Simulation summary

Task: estimate the r2SCAN result for cubic BeNaRb2F6 (Fm-3m).
Answer: density 3.874 g/cm³, mean distance to the nearest neighbour 2.045 Å, lattice constant a 8.160 Å and mean distance from the Be site to its 6 nearest neighbours 1.762 Å

Task: estimate the LDA result for LiZrIrGe (F-43m).
Answer: formation energy -0.82 eV/atom

Q: What does r²SCAN+D3(BJ) give for orthorhombic Mg2Sc (Cmcm)?
A: The formation energy is -0.01 eV/atom.

Task: estimate the HSE06 result for orthorhombic NbW2HfSi4 (Pmm2).
Answer: computed band gap 0.00 eV